Calculated properties

Q: What does r2SCAN meta-GGA give for In3SeS3 (I-43m) (remark: metallic, and in good metals electrons carry most of the heat)?
A: The B/G ratio is 1.90, the P-wave velocity VP is 4.14 km/s, the shear-wave speed cs is 2.30 km/s, the mean sound speed is 2.57 km/s, the Debye temperature θD is 268 K and the minimum lattice thermal conductivity is 0.60 W m⁻¹ K⁻¹.

Q: What does r2SCAN+rVV10 give for rhombohedral ZrYSb2 (R-3m) (remark: metallic, and in good metals electrons carry most of the heat)?
A: The B/G ratio is 1.86, the P-wave velocity VP is 4.63 km/s, the shear-wave speed cs is 2.59 km/s, the mean sound speed is 2.89 km/s, the Debye temperature θD is 287 K and the minimum lattice thermal conductivity is 0.61 W m⁻¹ K⁻¹.

Q: What does r2SCAN meta-GGA give for orthorhombic PdCa3P2 (Pnma)?
A: The B/G ratio is 1.76, the P-wave velocity VP is 5.36 km/s, the shear-wave speed cs is 3.05 km/s, the mean sound speed is 3.39 km/s, the Debye temperature θD is 357 K and the minimum lattice thermal conductivity is 0.80 W m⁻¹ K⁻¹.

Task: estimate the r2SCAN meta-GGA result for Au4ZnIn2Sn3 (P3m1) (remark: metallic, and in good metals electrons carry most of the heat).
Answer: B/G ratio 4.19, P-wave velocity VP 3.16 km/s, shear-wave speed cs 1.35 km/s, mean sound speed 1.52 km/s, Debye temperature θD 160 K and minimum lattice thermal conductivity 0.41 W m⁻¹ K⁻¹

Q: What does r2SCAN meta-GGA give for tetragonal NbZrSi (I4/mmm) (remark: metallic, and in good metals electrons carry most of the heat)?
A: The B/G ratio is 2.37, the P-wave velocity VP is 6.13 km/s, the shear-wave speed cs is 3.19 km/s, the mean sound speed is 3.57 km/s, the Debye temperature θD is 404 K and the minimum lattice thermal conductivity is 1.0 W m⁻¹ K⁻¹.

Task: estimate the r2SCAN+U result for CaMn2O6 (C2/m).
Answer: B/G ratio 2.14, P-wave velocity VP 7.02 km/s, shear-wave speed cs 3.77 km/s, mean sound speed 4.21 km/s, Debye temperature θD 551 K and minimum lattice thermal conductivity 1.6 W m⁻¹ K⁻¹

Task: estimate the r2SCAN+rVV10 result for Ba4P3 (Pbam).
Answer: B/G ratio 1.96, P-wave velocity VP 3.58 km/s, shear-wave speed cs 1.97 km/s, mean sound speed 2.19 km/s, Debye temperature θD 203 K and minimum lattice thermal conductivity 0.40 W m⁻¹ K⁻¹

Q: What does r2SCAN meta-GGA give for monoclinic Cu2CoSc8 (C2/m) (remark: metallic, and in good metals electrons carry most of the heat)?
A: The B/G ratio is 1.92, the P-wave velocity VP is 5.42 km/s, the shear-wave speed cs is 3.01 km/s, the mean sound speed is 3.35 km/s, the Debye temperature θD is 368 K and the minimum lattice thermal conductivity is 0.86 W m⁻¹ K⁻¹.

Q: What does r2SCAN meta-GGA give for monoclinic GaLa2Si (P2_1/m) (remark: metallic, and in good metals electrons carry most of the heat)?
A: The B/G ratio is 1.52, the P-wave velocity VP is 4.42 km/s, the shear-wave speed cs is 2.62 km/s, the mean sound speed is 2.90 km/s, the Debye temperature θD is 287 K and the minimum lattice thermal conductivity is 0.60 W m⁻¹ K⁻¹.

Task: estimate the r2SCAN meta-GGA result for FeNiCu2 (P4mm) (remark: metallic, and in good metals electrons carry most of the heat).
Answer: B/G ratio 2.50, P-wave velocity VP 5.49 km/s, shear-wave speed cs 2.80 km/s, mean sound speed 3.14 km/s, Debye temperature θD 416 K and minimum lattice thermal conductivity 1.2 W m⁻¹ K⁻¹

Q: What does r2SCAN meta-GGA give for tetragonal SnZr5Si2 (I4/mcm) (remark: metallic, and in good metals electrons carry most of the heat)?
A: The B/G ratio is 1.73, the P-wave velocity VP is 5.81 km/s, the shear-wave speed cs is 3.32 km/s, the mean sound speed is 3.69 km/s, the Debye temperature θD is 402 K and the minimum lattice thermal conductivity is 0.93 W m⁻¹ K⁻¹.

Task: estimate the r2SCAN meta-GGA result for tetragonal GaIn3Pt12 (P4/mmm) (remark: metallic, and in good metals electrons carry most of the heat).
Answer: B/G ratio 3.26, P-wave velocity VP 4.19 km/s, shear-wave speed cs 1.95 km/s, mean sound speed 2.20 km/s, Debye temperature θD 261 K and minimum lattice thermal conductivity 0.71 W m⁻¹ K⁻¹

Q: What does r2SCAN meta-GGA give for cubic GaPtMo3N (P2_13) (remark: metallic, and in good metals electrons carry most of the heat)?
A: The B/G ratio is 2.43, the P-wave velocity VP is 6.01 km/s, the shear-wave speed cs is 3.10 km/s, the mean sound speed is 3.47 km/s, the Debye temperature θD is 436 K and the minimum lattice thermal conductivity is 1.2 W m⁻¹ K⁻¹.

Q: What does r2SCAN meta-GGA give for orthorhombic Ga4PtPdSc2 (Amm2) (remark: metallic, and in good metals electrons carry most of the heat)?
A: The B/G ratio is 2.18, the P-wave velocity VP is 4.92 km/s, the shear-wave speed cs is 2.63 km/s, the mean sound speed is 2.93 km/s, the Debye temperature θD is 341 K and the minimum lattice thermal conductivity is 0.86 W m⁻¹ K⁻¹.

Task: estimate the r2SCAN+rVV10 result for triclinic C3H14FInN2O6P2 (P-1).
Answer: B/G ratio 2.49, P-wave velocity VP 4.43 km/s, shear-wave speed cs 2.27 km/s, mean sound speed 2.54 km/s, Debye temperature θD 366 K and minimum lattice thermal conductivity 1.2 W m⁻¹ K⁻¹

Q: What does r2SCAN+rVV10 give for monoclinic AcBrCl2 (Pm)?
A: The B/G ratio is 1.93, the P-wave velocity VP is 3.22 km/s, the shear-wave speed cs is 1.78 km/s, the mean sound speed is 1.99 km/s, the Debye temperature θD is 190 K and the minimum lattice thermal conductivity is 0.39 W m⁻¹ K⁻¹.